{"formula": "gas-phase reaction Ga(MeCp) → Ga + MeCp", "xc": "PBE0-D3(BJ)", "shortest Ga-C separation between the reactant's central atom and its leaving ligand [Å]": 2.404, "longest Ga-C bond length to the leaving ligand in the reactant [Å]": 2.429, "total Wiberg-Mayer bond order to the dissociating ligand": 1.29, "Bader charge of the leaving ligand in the reactant [e]": -0.49, "non-ZPE-corrected dissociation energy to fragments in their unrelaxed geometries [kJ/mol]": 368}